First-principles data

HSEsol run on triclinic RhSi3As2 in P1, Ir-for-Rh substitution (site 1 of 2), 1 in 6 finished: computed widest gap near the Fermi level = 0.978 eV, computed gap between filled and empty levels = 0.978 eV
r2SCAN0 run on monoclinic YTiSi2O7 in C2, neutral O monovacancy (site 2 of 4), 33-atom cell (remark: doubtful) finished: computed widest gap near the Fermi level = 4.238 eV